Calculated properties

Fe₅Sn in P3̄m1, No. 164, neutral Fe vacancy (next to 11 Fe and 3 Sn), 36-atom supercell, Sn-rich conditions by r²SCAN (remark: doubtful: it includes the strain energy of another functional's geometry) => defect formation energy 0.97 eV
(101̄1)-oriented strontium oxide surface in P6₃/mmc, No. 194, 9.0 Å thick by rigid-ion Morse (force field) => surface energy per unit area 0.86 J m-2
(110)-oriented Ta₄Mn surface in I4/m, No. 87, 10.2 Å thick by r2SCAN+rVV10 => electron work function 4.26 eV
La₂ScZn₃Ga₄ in C222, No. 21, substitutional Au on the Zn site (4-fold site), 1 of 9 replaced by PET-OMAD-S (machine-learned potential) => substitutional energy -0.92 eV
(101̄0)-oriented Hf₃Ir₃GaGe₂ surface in P6̄2m, No. 189, 5.6 Å thick by r²SCAN => surface energy per unit area 2.58 J m-2
(110)-oriented Mg₄In₃Ga₂ surface in C2/m, No. 12, 8.0 Å thick by PBEsol (remark: doubtful: the cells may differ in a second way, such as a distortion that only some of them made, so their differences needn't come from the stated change) => DOS near E_F (about ±0.2 eV) 0.409 states/eV per atom
(100)-oriented molybdenum diphosphide surface in Cmc2₁, No. 36, 9.4 Å thick by PET-OMAD-S (machine-learned potential) => surface energy per unit area 2.37 J m-2
TiPd₂Au₄ in C2/m, No. 12 by r²SCAN => calculated band gap 0.00 eV
Nb2VMo in F-43m, neutral V vacancy, 32-atom cell by HSE06 => DOS near E_F (about ±0.4 eV) 0.886 states/eV per atom
(101̄0)-oriented BaAu₂Sn surface in R3̄m, No. 166, 8.2 Å thick by HSE06 (remark: doubtful: it includes the strain energy of another functional's geometry) => surface energy per unit area 0.57 J m-2
Mg₂ScTaO₆ in R3, No. 146, substitutional Zr on the Sc site, 1 of 4 replaced by r2SCAN+rVV10 (remark: doubtful: it includes the strain energy of another functional's geometry) => substitutional energy 2.05 eV
Ti₂NbZn in P4/mmm, No. 123, substitutional vanadium on the Nb site, 1 of 8 replaced by r²SCAN => unit-cell parameter a 4.053 Å, c-axis length 3.924 Å, average nearest-neighbor distance at the 12-coordinate dopant site 2.801 Å, volume change per atom -0.932 %